First-principles data

When a Ga atom (neighbours O at 1.83, 1.88 and 1.93 Å; H at 1.53 Å; nearest metal In at 2.99 Å; 1.53 Å from the defect) at an O vacancy holding two H (charge 0; as two H on metals; the missing O was bonded to 1 In, 1 Ga and 1 Zn; nearest metals Ga at 2.0 Å, Zn at 2.2 Å, In at 2.2 Å, Ga at 3.0 Å and Zn at 3.7 Å) in low-density amorphous structure of InGaZnO4 at 4.75 grams per cubic centimetre is calculated with r2SCAN meta-GGA (remark: not checked against measurements; a learned potential made the glass; with the core hole its sign may differ), the initial-state Ga 1s binding-energy shift (relative to its element's mean in the defect-free film) is -0.08 eV and the initial-state Ga 1s binding-energy shift (relative to the same atom without the defect) is -0.18 eV.
We ran r2SCAN meta-GGA on a Ga atom (neighbours O at 1.83, 1.85 and 1.92 Å; H at 1.57 Å; nearest metal Ga at 2.88 Å; 1.57 Å from the defect) at an O vacancy holding one H (charge -1; as H on metal; the missing O was bonded to 1 In and 3 Ga; nearest metals Ga at 1.8 Å, Ga at 2.2 Å, In at 2.2 Å, Ga at 2.4 Å and Ga at 3.0 Å) in amorphous In-Ga-Zn oxide (In:Ga:Zn = 1:3:2) (remark: not checked against measurements; a learned potential made the glass; metals trap two of the electrons, and in HSE06 such forms are almost never as stable as charge +1; includes a lasting rearrangement of the glass; without the cell's charged background, about 0.2 eV higher per unit of positive charge; with the core hole its sign may differ) and found that its initial-state Ga 1s binding-energy shift (relative to its element's mean in the defect-free film) is 0.03 eV and its initial-state Ga 1s binding-energy shift (relative to the same atom without the defect) is -0.12 eV.
We ran r2SCAN meta-GGA on a Ga atom (bonded to 4 O; 3.11 Å from the defect) at interstitial H (charge -1; as H on metal; nearest metals Zn at 1.8 Å, In at 1.8 Å, Ga at 2.5 Å, Ga at 3.1 Å and In at 3.2 Å) in amorphous In-Ga-Zn oxide (In:Ga:Zn = 2:2:1) (remark: not checked against measurements; a learned potential made the glass; usually not the lowest form at this charge; without the cell's charged background, about 0.2 eV higher per unit of positive charge; with the core hole its sign may differ) and found that its initial-state Ga 1s binding-energy shift (relative to its element's mean in the defect-free film) is 0.02 eV and its initial-state Ga 1s binding-energy shift (relative to the same atom without the defect) is -0.05 eV.
When a Ga atom (bonded to 4 O; 3.53 Å from the defect) at interstitial H (charge -1; as a hydroxyl; nearest metals Ga at 2.3 Å, Zn at 2.5 Å, Zn at 2.8 Å, Zn at 2.9 Å and Zn at 3.0 Å) in amorphous Ga-Zn oxide (Ga:Zn = 1:1) is calculated with r2SCAN meta-GGA (remark: not checked against measurements; a learned potential made the glass; metals trap two of the electrons, and in HSE06 such forms are almost never as stable as charge +1; includes a lasting rearrangement of the glass; without the cell's charged background, about 0.2 eV higher per unit of positive charge; with the core hole its sign may differ), the initial-state Ga 1s binding-energy shift (relative to its element's mean in the defect-free film) is 0.07 eV and the initial-state Ga 1s binding-energy shift (relative to the same atom without the defect) is 0.16 eV.
When a Ga atom (bonded to 4 O; 3.80 Å from the defect) at an O vacancy holding one H (charge -1; as H on metal; the missing O was bonded to 3 In; nearest metals In at 1.5 Å, In at 2.2 Å, Ga at 2.5 Å, In at 2.7 Å and In at 3.5 Å) in a-In–Ga–Zn–O with cation ratio In:Ga:Zn = 3:1:2 is calculated with r2SCAN meta-GGA (remark: not checked against measurements; a learned potential made the glass; it may ionize in a larger cell; metals trap two of the electrons, and in HSE06 such forms are almost never as stable as charge +1; includes a lasting rearrangement of the glass; without the cell's charged background, about 0.2 eV higher per unit of positive charge; with the core hole its sign may differ), the initial-state Ga 1s binding-energy shift (relative to its element's mean in the defect-free film) is -0.31 eV and the initial-state Ga 1s binding-energy shift (relative to the same atom without the defect) is -0.06 eV.
We ran r2SCAN meta-GGA on a Ga atom (bonded to 5 O; to 4 O without the defect; 3.41 Å from the defect) at an O vacancy holding two H (charge 0; as two H on metals; the missing O was bonded to 3 Ga; nearest metals Ga at 1.6 Å, Ga at 1.8 Å, Ga at 2.7 Å, Ga at 2.8 Å and Ga at 3.4 Å) in glassy Ga2O3 (remark: not checked against measurements; a learned potential made the glass; with the core hole its sign may differ) and found that its initial-state Ga 1s binding-energy shift (relative to its element's mean in the defect-free film) is -0.30 eV and its initial-state Ga 1s binding-energy shift (relative to the same atom without the defect) is -0.14 eV.
When a Ga atom (bonded to 4 O; 3.43 Å from the defect) at interstitial H (charge -1; as H on metal; nearest metals In at 2.0 Å, In at 2.1 Å, In at 2.3 Å, Zn at 2.8 Å and Ga at 3.4 Å) in amorphous In-Ga-Zn oxide (In:Ga:Zn = 5:1:3) is calculated with r2SCAN meta-GGA (remark: not checked against measurements; a learned potential made the glass; usually not the lowest form at this charge; without the cell's charged background, about 0.2 eV higher per unit of positive charge; with the core hole its sign may differ), the initial-state Ga 1s binding-energy shift (relative to its element's mean in the defect-free film) is -0.31 eV and the initial-state Ga 1s binding-energy shift (relative to the same atom without the defect) is 0.13 eV.
When a Ga atom (bonded to 4 O; to 5 O without the defect; 2.73 Å from the defect) at interstitial H (charge +1; as a hydroxyl; nearest metals Ga at 2.5 Å, Ga at 2.5 Å, Ga at 2.7 Å, Ga at 3.3 Å and Ga at 3.5 Å) in amorphous In-Ga oxide (In:Ga = 1:2) is calculated with r2SCAN meta-GGA (remark: not checked against measurements; a learned potential made the glass; without the cell's charged background, about 0.2 eV higher per unit of positive charge; with the core hole its sign may differ), the initial-state Ga 1s binding-energy shift (relative to its element's mean in the defect-free film) is 0.36 eV and the initial-state Ga 1s binding-energy shift (relative to the same atom without the defect) is 0.35 eV.
We ran r2SCAN meta-GGA on a Ga atom (with a share of the trapped electrons; neighbours O at 1.94, 1.97, 1.97 and 2.09 Å; nearest metal Ga at 2.41 Å; 2.52 Å from the defect) at interstitial H (charge -1; as a hydroxyl; nearest metals Ga at 2.5 Å, Ga at 2.5 Å, Zn at 2.9 Å, Ga at 3.0 Å and Ga at 3.2 Å) in amorphous gallium zinc oxide with an atomic Ga:Zn ratio of 2:1 (remark: not checked against measurements; a learned potential made the glass; metals trap two of the electrons, and in HSE06 such forms are almost never as stable as charge +1; includes a lasting rearrangement of the glass; without the cell's charged background, about 0.2 eV higher per unit of positive charge; with the core hole its sign may differ) and found that its initial-state Ga 1s binding-energy shift (relative to its element's mean in the defect-free film) is 0.02 eV and its initial-state Ga 1s binding-energy shift (relative to the same atom without the defect) is -0.38 eV.
When a Ga atom (bonded to 4 O; 2.53 Å from the defect) at interstitial H (charge -1; as H on metal; nearest metals Ga at 1.6 Å, Zn at 1.9 Å, Ga at 2.5 Å, Zn at 3.2 Å and Zn at 3.5 Å) in a-In–Ga–Zn–O with cation ratio In:Ga:Zn = 1:3:6 is calculated with r2SCAN meta-GGA (remark: not checked against measurements; a learned potential made the glass; usually not the lowest form at this charge; without the cell's charged background, about 0.2 eV higher per unit of positive charge; with the core hole its sign may differ), the initial-state Ga 1s binding-energy shift (relative to its element's mean in the defect-free film) is -0.21 eV and the initial-state Ga 1s binding-energy shift (relative to the same atom without the defect) is -0.20 eV.
We ran r2SCAN meta-GGA on a Ga atom (bonded to 4 O; to 5 O without the defect; 3.83 Å from the defect) at interstitial H (charge -1; as a hydroxyl; nearest metals Zn at 2.5 Å, Zn at 2.5 Å, Zn at 2.6 Å, In at 2.7 Å and In at 2.7 Å) in a-In–Ga–Zn–O with cation ratio In:Ga:Zn = 2:1:3 (remark: not checked against measurements; a learned potential made the glass; metals trap two of the electrons, and in HSE06 such forms are almost never as stable as charge +1; includes a lasting rearrangement of the glass; without the cell's charged background, about 0.2 eV higher per unit of positive charge; with the core hole its sign may differ) and found that its initial-state Ga 1s binding-energy shift (relative to its element's mean in the defect-free film) is -0.14 eV and its initial-state Ga 1s binding-energy shift (relative to the same atom without the defect) is -0.05 eV.
When a Ga atom (bonded to 5 O; 2.39 Å from the defect) at an O vacancy holding two H (charge 0; as two H on metals; the missing O was bonded to 3 Ga; nearest metals Ga at 1.8 Å, Ga at 2.0 Å, Ga at 2.4 Å, Ga at 2.8 Å and Zn at 3.2 Å) in a-In–Ga–Zn–O with cation ratio In:Ga:Zn = 1:4:1 is calculated with r2SCAN meta-GGA (remark: not checked against measurements; a learned potential made the glass; with the core hole its sign may differ), the initial-state Ga 1s binding-energy shift (relative to its element's mean in the defect-free film) is 0.20 eV and the initial-state Ga 1s binding-energy shift (relative to the same atom without the defect) is 0.16 eV.
When a Ga atom (neighbours O at 1.86, 1.89 and 1.90 Å; H at 1.53 Å; nearest metal In at 2.96 Å; 1.53 Å from the defect) at an O vacancy holding two H (charge 0; as two H on metals; the missing O was bonded to 3 In and 1 Ga; nearest metals Ga at 1.9 Å, In at 2.3 Å, In at 2.6 Å, In at 2.6 Å and Ga at 3.3 Å) in a-In–Ga–Zn–O with cation ratio In:Ga:Zn = 2:1:2 is calculated with r2SCAN meta-GGA (remark: not checked against measurements; a learned potential made the glass; with the core hole its sign may differ), the initial-state Ga 1s binding-energy shift (relative to its element's mean in the defect-free film) is 0.37 eV and the initial-state Ga 1s binding-energy shift (relative to the same atom without the defect) is 0.11 eV.
We ran r2SCAN meta-GGA on a Ga atom (bonded to 4 O; 3.10 Å from the defect) at interstitial H (charge -1; as a hydroxyl; nearest metals Ga at 2.4 Å, Zn at 2.5 Å, Zn at 2.5 Å, Zn at 2.6 Å and Zn at 3.0 Å) in amorphous Ga-Zn oxide (Ga:Zn = 1:2) (remark: not checked against measurements; a learned potential made the glass; it may ionize in a larger cell; metals trap two of the electrons, and in HSE06 such forms are almost never as stable as charge +1; without the cell's charged background, about 0.2 eV higher per unit of positive charge; with the core hole its sign may differ) and found that its initial-state Ga 1s binding-energy shift (relative to its element's mean in the defect-free film) is 0.02 eV and its initial-state Ga 1s binding-energy shift (relative to the same atom without the defect) is -0.01 eV.
We ran r2SCAN meta-GGA on a Ga atom (bonded to 4 O; 3.75 Å from the defect) at an O vacancy holding one H (charge -1; as H on metal; the missing O was bonded to 3 Ga; nearest metals Ga at 1.3 Å, Ga at 2.0 Å, Ga at 2.4 Å, Ga at 3.0 Å and Ga at 3.5 Å) in amorphous Ga-Zn oxide (Ga:Zn = 5:1) (remark: not checked against measurements; a learned potential made the glass; metals trap two of the electrons, and in HSE06 such forms are almost never as stable as charge +1; without the cell's charged background, about 0.2 eV higher per unit of positive charge; with the core hole its sign may differ) and found that its initial-state Ga 1s binding-energy shift (relative to its element's mean in the defect-free film) is -0.04 eV and its initial-state Ga 1s binding-energy shift (relative to the same atom without the defect) is -0.17 eV.
When a Ga atom (neighbours O at 1.88, 1.89, 1.99 and 2.23 Å; H at 1.64 Å; nearest metal Zn at 2.93 Å; 1.64 Å from the defect) at an O vacancy holding one H (charge -1; as H on metal; the missing O was bonded to 1 In, 1 Ga and 1 Zn; nearest metals In at 2.2 Å, In at 2.6 Å, Ga at 3.3 Å, Zn at 3.6 Å and Ga at 3.8 Å) in amorphous In-Ga-Zn oxide (In:Ga:Zn = 2:1:1) is calculated with r2SCAN meta-GGA (remark: not checked against measurements; a learned potential made the glass; it may ionize in a larger cell; metals trap two of the electrons, and in HSE06 such forms are almost never as stable as charge +1; includes a lasting rearrangement of the glass; without the cell's charged background, about 0.2 eV higher per unit of positive charge; with the core hole its sign may differ), the initial-state Ga 1s binding-energy shift (relative to its element's mean in the defect-free film) is -0.18 eV and the initial-state Ga 1s binding-energy shift (relative to the same atom without the defect) is 0.13 eV.
We ran r2SCAN meta-GGA on a Ga atom (bonded to 5 O; to 4 O without the defect; 3.91 Å from the defect) at interstitial H (charge -1; as a hydroxyl; nearest metals In at 2.5 Å, In at 2.6 Å, In at 2.6 Å, Ga at 2.9 Å and In at 3.0 Å) in a-In–Ga–Zn–O with cation ratio In:Ga:Zn = 1:2:1 (remark: not checked against measurements; a learned potential made the glass; it may ionize in a larger cell; metals trap two of the electrons, and in HSE06 such forms are almost never as stable as charge +1; includes a lasting rearrangement of the glass; without the cell's charged background, about 0.2 eV higher per unit of positive charge; with the core hole its sign may differ) and found that its initial-state Ga 1s binding-energy shift (relative to its element's mean in the defect-free film) is 0.08 eV and its initial-state Ga 1s binding-energy shift (relative to the same atom without the defect) is -0.16 eV.
We ran r2SCAN meta-GGA on a Ga atom (bonded to 4 O; to 5 O without the defect; 2.35 Å from the defect) at an O vacancy (charge 0; the missing O was bonded to 2 In and 1 Ga; nearest metals In at 1.7 Å, In at 1.8 Å, Ga at 2.4 Å, In at 3.0 Å and Ga at 3.4 Å) in amorphous In-Ga-Zn oxide (In:Ga:Zn = 3:2:1) (remark: not checked against measurements; a learned potential made the glass; with the core hole its sign may differ) and found that its initial-state Ga 1s binding-energy shift (relative to its element's mean in the defect-free film) is 0.23 eV and its initial-state Ga 1s binding-energy shift (relative to the same atom without the defect) is 0.38 eV.
When a Ga atom (bonded to 4 O; 2.50 Å from the defect) at an O vacancy holding one H (charge -1; as H on metal; the missing O was bonded to 1 In, 1 Ga and 1 Zn; nearest metals Zn at 1.8 Å, In at 1.8 Å, In at 2.8 Å, In at 2.9 Å and Ga at 3.1 Å) in amorphous In-Ga-Zn oxide (In:Ga:Zn = 4:2:3) is calculated with r2SCAN meta-GGA (remark: not checked against measurements; a learned potential made the glass; metals trap two of the electrons, and in HSE06 such forms are almost never as stable as charge +1; without the cell's charged background, about 0.2 eV higher per unit of positive charge; with the core hole its sign may differ), the initial-state Ga 1s binding-energy shift (relative to its element's mean in the defect-free film) is -0.40 eV and the initial-state Ga 1s binding-energy shift (relative to the same atom without the defect) is -0.06 eV.
We ran r2SCAN meta-GGA on a Ga atom (bonded to 4 O; 3.79 Å from the defect) at an O vacancy (charge 0; the missing O was bonded to 1 In, 1 Ga and 2 Zn; nearest metals Ga at 1.6 Å, Zn at 1.7 Å, In at 2.4 Å, Zn at 2.6 Å and Zn at 3.3 Å) in a-In–Ga–Zn–O with cation ratio In:Ga:Zn = 1:1:4 (remark: not checked against measurements; a learned potential made the glass; with the core hole its sign may differ) and found that its initial-state Ga 1s binding-energy shift (relative to its element's mean in the defect-free film) is 0.37 eV and its initial-state Ga 1s binding-energy shift (relative to the same atom without the defect) is -0.03 eV.
We ran r2SCAN meta-GGA on a Ga atom (bonded to 4 O; 2.93 Å from the defect) at an O vacancy (charge +2; the missing O was bonded to 2 Ga and 1 Zn; nearest metals Zn at 1.9 Å, Ga at 2.2 Å, Zn at 2.5 Å, Zn at 2.6 Å and Ga at 2.9 Å) in amorphous In-Ga-Zn oxide (In:Ga:Zn = 1:1:2) (remark: not checked against measurements; a learned potential made the glass; includes a lasting rearrangement of the glass; without the cell's charged background, about 0.2 eV higher per unit of positive charge; with the core hole its sign may differ) and found that its initial-state Ga 1s binding-energy shift (relative to its element's mean in the defect-free film) is -0.40 eV and its initial-state Ga 1s binding-energy shift (relative to the same atom without the defect) is 0.09 eV.
We ran r2SCAN meta-GGA on a Ga atom (bonded to 4 O; 3.03 Å from the defect) at interstitial H (charge -1; as a hydroxyl; nearest metals Ga at 2.5 Å, In at 2.5 Å, Ga at 2.6 Å, Ga at 3.0 Å and Ga at 3.0 Å) in a-In–Ga–Zn–O with cation ratio In:Ga:Zn = 2:3:1 (remark: not checked against measurements; a learned potential made the glass; it may ionize in a larger cell; metals trap two of the electrons, and in HSE06 such forms are almost never as stable as charge +1; without the cell's charged background, about 0.2 eV higher per unit of positive charge; with the core hole its sign may differ) and found that its initial-state Ga 1s binding-energy shift (relative to its element's mean in the defect-free film) is 0.30 eV and its initial-state Ga 1s binding-energy shift (relative to the same atom without the defect) is 0.06 eV.